Simulation summary

Crystal	Space group	Case	Functional	Remark	Result
Ga on Ta's site in amorphous Ta40W35Si25	-	mean over sites	r²SCAN	a learned potential made the glass	Bader charge of Ga -0.08 e; Bader volume of Ga 14.2 Å³; magnetic moment of Ga 0 μB; distance from Ga to its nearest atom 2.54 Å
bare Si0.5Ge0.5(100), with buckled dimers (p(2×2))	-	Ga atom (in C4H10Ga; bonded to 2 C, and to Ge of the surface) of reacted GaEt3 (split into C4H10Ga (on Ge) and C2H5 (on Si)), coverage 0.82 per nm²	r²SCAN on r²SCAN+rVV10 geometries	one random arrangement of the alloy; other products may be lower	Bader charge of Ga (ground state) 0.97 e; Bader charge of Ga (with the core hole, counting its charge) 0.99 e; adsorbate's gain of Bader electrons with the core hole (which overstates the charge transfer) 0.61
clean GaN(10-10)	-	surface Ga atom (bonded to 3 N, and to O of the adsorbate; 0.1 Å below the adsorbate-free surface's top heavy atom) beside intact adsorbed H2O2, coverage 1.01 per nm²	r²SCAN on r²SCAN+rVV10 geometries	at best metastable, as a reacted form is lower	Bader charge of Ga (ground state) 1.63 e; Bader charge of Ga (with the core hole, counting its charge) 1.95 e
Re	No. 194	gallium diffusion via vacancies, on Re's site, paired with a vacancy of Re	r²SCAN	-	Bader charge of Ga (in the lowest state) 0.13 e; magnetic moment of Ga (in the lowest state) 0 μB; relaxation volume (in the lowest state) -5.0 Å³; shortest Ga-Re distance (in the lowest state) 2.70 Å
monoclinic Ga2O3	-	In_Ga-Ge_Ga complex, charge +1, on the Ga site with 4 O at 1.84 to 1.87 Å and the Ga site with 6 O at 1.94 to 2.07 Å	r²SCAN	-	Bader charge of Ga (one atom 4.2 Å from the defect's centre) 2.00 e; Bader charge of Ga (one atom 4.7 Å from the defect's centre) 2.00 e
GaAs	-	technetium replacing gallium, charge 0, atom: Ga with 4 As at 2.45 to 2.47 Å, 4.0 Å from the defect	r²SCAN	-	Bader charge of Ga (ground state) 0.65 e; change in the Bader charge of Ga (from the perfect crystal) -0.02 e